GdB2C2 [P4/mbm, no. 127]
functional: DFT (r2SCAN)
compression modulus: 180 GPa

Sc2Rh5AlB2 [P4/mbm, no. 127]
functional: DFT (r2SCAN)
remark: metallic, and in good metals electrons carry most of the heat
Pugh's ratio B/G: 1.95
longitudinal speed of sound: 6.53 km s⁻¹
S-wave velocity V_S: 3.60 km s⁻¹
average acoustic velocity: 4.02 km s⁻¹
Debye temperature (Θ_D): 507 K
κ_ph,min: 1.4 W/(m·K)

Ti2Nb5Ru [Pbam]
functional: DFT (r2SCAN)
R at λ = 450 nm: 56 %
R at λ = 550 nm: 60 %
R at λ = 633 nm: 60 %
R at λ = 650 nm: 61 %

Sr6SnGe2 [Immm, no. 71]
functional: DFT (r2SCAN)
Sr 4d contribution to N(E_F) in states per eV per Sr atom: 0.14
Sn 5s contribution to N(E_F) in states per eV per Sn atom: 0.022
Sn 5p contribution to N(E_F) in states per eV per Sn atom: 0.12
Ge 4s contribution to N(E_F) in states per eV per Ge atom: 0.014
Ge 4p contribution to N(E_F) in states per eV per Ge atom: 0.21